| Crystal | Symmetry | Theory | Volume [Å³ per atom] |
|---|---|---|---|
| monoclinic S1 Se1 Sn1 | Cm, #8 | MACE-MPA-0 (machine-learned potential) | 25.9 |